Computed values

| compound | system | method | remark | result |
|---|---|---|---|---|
| EtCOOH adsorbed on Si(100)-(2×1), with one Cl on each dimer atom | molecularly adsorbed at 0.85 per nm² | r²SCAN+rVV10 | at best metastable, as a reacted form is lower in r2SCAN+rVV10 | sum of the net atomic Bader charges over the adsorbate 0.00 e; E_vac(after adsorption) − E_vac(before adsorption) -0.02 eV |
| SiHCl3 on Co/Si-terminated CoSi(100) in the presence of preadsorbed oxygen (7.7 × 10¹⁴ atoms/cm²) | A = 1.17 nm² | rev-vdW-DF2 | the surface itself rearranges; the layer rearranges into a lower form than its reference; an adsorbed state may be short-lived; it may split as it lands; the layer has a lower arrangement that the search missed | Bader net charge Q_ads 0.08 e; work function change upon adsorption, ΔΦ -0.49 eV; highest harmonic vibrational frequency of the adsorbate 2239 1/cm |
| trimethylsiloxy-functionalized α-cristobalite SiO2(101) (2.4 OSiMe3 and 2.4 OH per nm²) with adsorbed SiH2 | molecularly adsorbed at 0.61 per nm² | r²SCAN+rVV10 | distant slab atoms move, so it may depend on the cell's size; one of several forms of this termination; at best metastable, as a reacted form is lower in r2SCAN+rVV10 | sum of the net atomic Bader charges over the adsorbate 0.11 e; E_vac(after adsorption) − E_vac(before adsorption) 0.23 eV |
| adsorbed CHOH on Si-terminated C54-TiSi2(111) | - | rev-vdW-DF2 | - | Bader net charge Q_ads -1.04 e; work function change upon adsorption at one adsorbate per 1.36 nm² -0.18 eV; highest harmonic vibrational frequency of the adsorbate 3508 1/cm |
| SiMe3(NEt2) adsorbed on Ru(0001), with a quarter layer of O in hcp hollows (2×2) | molecularly adsorbed at 0.99 per nm² | r²SCAN+rVV10 | - | sum of the net atomic Bader charges over the adsorbate 0.13 e; adsorption-induced work function change -1.16 eV |
| atomic Br on B-precovered Mo(110) (23.2 B/nm²) | A = 1.12 nm² | rev-vdW-DF2 | - | Bader net charge Q_ads -0.39 e; work function change upon adsorption, ΔΦ -0.08 eV; highest harmonic vibrational frequency of the adsorbate 216 1/cm |
| SiMe3(NMe2) adsorbed on a free monolayer of WS2 | molecularly adsorbed at 0.72 per nm² | r²SCAN+rVV10 | - | sum of the net atomic Bader charges over the adsorbate 0.01 e; E_vac(after adsorption) − E_vac(before adsorption) -0.19 eV |
| PEt3 adsorbed on bare Cu(111) | coverage 0.67 per nm², intact | r²SCAN+rVV10 | - | sum of the net atomic Bader charges over the adsorbate 0.21 e; adsorption-induced work function change -1.10 eV |
| Al(N(CH3)2) on the Al/Rh-terminated RhAl(110) surface | - | rev-vdW-DF2 | - | Bader net charge Q_ads 1.04 e; work function change upon adsorption at one adsorbate per 1.01 nm² -0.49 eV; highest harmonic vibrational frequency of the adsorbate 2984 1/cm |
| NHN adsorbed on Hf/N-terminated HfN(100) | - | rev-vdW-DF2 | the program warned about an electronic state | Bader net charge Q_ads -1.17 e; work function change upon adsorption at one adsorbate per 1.03 nm² 0.18 eV; highest harmonic vibrational frequency of the adsorbate 3290 1/cm |
| BBB adsorbed on the Rh(211) surface | - | rev-vdW-DF2 | the surface itself rearranges; some starts fell apart, so it may be short-lived | Bader net charge Q_ads 0.68 e; work function change upon adsorption at one adsorbate per 1.07 nm² -0.23 eV; highest harmonic vibrational frequency of the adsorbate 851 1/cm |
| O2 + bare rutile TiO2(110) system | molecularly adsorbed at 0.87 per nm² | r²SCAN+rVV10 | - | sum of the net atomic Bader charges over the adsorbate 0.00 e; E_vac(after adsorption) − E_vac(before adsorption) -0.19 eV; adsorbate magnetic moment, Hirshfeld spin analysis, magnitude 1.95 μ_B |